Computed values

At the DFT (r2SCAN) level, orthorhombic WCoRuIr [Pmmm] shows a mean interband ε2 from 800 to 2500 nm of 61. At the r²SCAN+rVV10 level, tetragonal AgGa2AsSe2 [I-4m2] shows an elastic constant (C11) of 109 GPa, an elastic constant (C12) of 28.7 GPa, an elastic constant (C13) of 52.3 GPa, an elastic constant (C33) of 95.8 GPa, an elastic constant (C44) of 23.1 GPa and an elastic constant (C66) of 15.2 GPa. At the r²SCAN+U level, orthorhombic CuCdSnO4 [Imma] shows a sizes of spin moments (with spin-orbit coupling, Cu) of 0.70 μB. At the r²SCAN+U level, triclinic Ni3Mo2O8(SeO3) [P-1] shows a mean electron effective mass of 9.70 m_e.